formula, symmetry, method, result
hcp Ni, -, DFT (r2SCAN), per-atom electron population of the occupied Ni(3d) states 8.8; centre of gravity of the occupied Ni 3d states with respect to the Fermi energy -2.31 eV
cubic Ti6In2H, Fm-3m, DFT (r2SCAN), per-atom electron population of the occupied Ti(3d) states 2.9; centre of gravity of the occupied Ti 3d states with respect to the Fermi energy -1.27 eV; per-atom electron population of the occupied In(5s) states 1.2; centre of gravity of the occupied In 5s states with respect to the Fermi energy -6.46 eV; per-atom electron population of the occupied In(5p) states 2.7; centre of gravity of the occupied In 5p states with respect to the Fermi energy -2.53 eV